orthorhombic ZnSiN2 (space group Pna2_1) by G₀W₀@r²SCAN, with spin-orbit coupling where it matters, averaged at 300 K, over all directions => direction-averaged hole mass from G0W0 1.22 mₑ
GaSnBi (space group I4mm) by r²SCAN+rVV10 => plasma frequency along the a axis 9.78 eV, ħω_p,b 9.78 eV, ħω_p,c 7.19 eV, largest principal plasma frequency 9.78 eV
Li2Mn2Si2O7 (space group Ama2), gap: HSE06, wavelength: 248, period: 100, width: 30, height: 150 by Meep, on r²SCAN+U+rVV10 with the gap of HSE06 => wire-grid PER at 248 nm 0.6 dB, transmission of the wire grid at 248 nm 96 %
Mg6AlO8 (space group Fm-3m) by r²SCAN+rVV10 => mean atomic volume 9.6 Å³ per atom
Ni2TiAl (space group Fm-3m) by anisotropic Eliashberg theory in r²SCAN => superconducting transition temperature from anisotropic Eliashberg theory with the r2SCAN functional 3.1 K
Ba3Y4O9 (space group R3) by HSE06 => ε∞ 3.69, lowest zone-center optical phonon frequency 39 1/cm, highest zone-centre vibrational frequency including the LO shift 657 1/cm, mean polar phonon frequency 66 1/cm
Mn2Ga3 (space group P4_132), no spin by r²SCAN => heat of formation 0.18 eV atom⁻¹
Nb4BeC2 (space group P-3m1) by r²SCAN => theoretical VBM–CBM gap 0.00 eV